Computed values

triclinic Rb2Cu2ZrS4 [P-1], Ra_Rb, sublattice concentration 1/6 by r²SCAN -> substitutional energy -0.76 eV